Crystal & Symmetry & Case & Theory & Remark & Defect formation enthalpy ΔH_f [eV] \\
\hline
BPSe₄ & No. 82 & neutral interstitial P, 30-site supercell, all Δμ = 0 relative to the elemental phases & WC & doubtful: it includes the strain energy of another functional's geometry & 1.48 \\
Zr₆RhAl₂ & No. 189 & neutral H at an interstitial site, 27-site supercell, all Δμ = 0 relative to the elemental phases & DFT-PBEsol & - & -0.80 \\
Ga7AsSb6 & Imm2 & neutral Ga vacancy (site 1 of 4), 28-atom cell, from the pure elements & DFT-r2SCAN & - & 2.52 \\
NaAg2PS4 & I-42m & neutral Ag vacancy, 32-atom cell, from the pure elements & r²SCAN-L & doubtful: it includes the strain energy of another functional's geometry & 0.59 \\
HfWSi & No. 62 & neutral W vacancy, 24-site supercell, all Δμ = 0 relative to the elemental phases & DFT-HSE06 & doubtful: it includes the strain energy of another functional's geometry & 2.40 \\
Ag2Cu3In & P3m1 & neutral Cu vacancy (site 1 of 6), 48-atom cell, from the pure elements & r²SCAN+D3(BJ) & doubtful & 0.55 \\
Ga₃Al₄As₆Sb & No. 44 & neutral interstitial Al, 28-site supercell, all Δμ = 0 relative to the elemental phases & DFT-HSE06 & doubtful: it includes the strain energy of another functional's geometry & 3.20 \\
YRh₄NiGa₂ & No. 123 & neutral Ga vacancy (8-fold site), 32-site supercell, all Δμ = 0 relative to the elemental phases & PET-OMat-S (machine-learned potential) & - & 3.18 \\